DFT results

Crystal  Symmetry  Method  Remark  Magnetization M [μB/atom]
Sc11Ga20NbO48  F222  r2SCAN  the magnetic order is undecided  0.03
CaZn2Sb2  P-3m1  r²SCAN+rVV10  -  0.00